Computed values

Within r2SCAN+rVV10, zinc-blende-type ZnO alloyed with Ge, with cation-site fractions of 2.08% Ge and 2.08% compensating vacancies (stress-free, one quasi-random Zn46GeO48 cell) is found to have a Bader charge of Zn (average) of 1.28 e, a Bader charge of Ge (average) of 2.42 e and a Bader charge of O (average) of -1.28 e.

ZnO:Be (25 cat%), layered hexagonal structure with the layers fixed flat (clamped to the wurtzite phase's (0001) plane at +2% biaxial strain, one quasi-random Zn36Be12O48 cell) was studied in r2SCAN+rVV10, where its Bader charge of Zn (average) equals 1.30 e, its Bader charge of Be (average) equals 1.76 e and its Bader charge of O (average) equals -1.42 e.

Within r2SCAN+rVV10, layered hexagonal (held flat) Zn0.67Mg0.33O with Sn on 4.17% of the cation sites and compensating vacancies on 4.17% of the cation sites (stress-free, one quasi-random Zn28Mg16Sn2O48 cell) is found to have a Bader charge of Zn (average) of 1.30 e, a Bader charge of Mg (average) of 1.74 e, a Bader charge of Sn (average) of 2.45 e and a Bader charge of O (average) of -1.44 e.